Calculated properties

## orthorhombic TiSi<sub>2</sub> (space group Fddd, No. 70), Ti-rich by 0.2 at.%, a < b < c
PBEsol + transition-state theory with r2SCAN vibrations results
remark: the same calculation in r2SCAN missed its lab check on diffusion in compounds; leaves out a mechanism that could be faster; a lower path may exist
-d ln D/d(1/k<sub>BT</sub>) at 300 °C, D being the net-transport (not tracer) diffusivity of Ti along a: 3.41 eV
log₁₀ of the a-axis Ti diffusivity for net mass transport (not the tracer diffusivity) in cm²/s at 100 °C: -48.2
log₁₀ of the a-axis Ti diffusivity for net mass transport (not the tracer diffusivity) in cm²/s at 300 °C: -32.2
log₁₀ of the a-axis Ti diffusivity for net mass transport (not the tracer diffusivity) in cm²/s at 400 °C: -27.8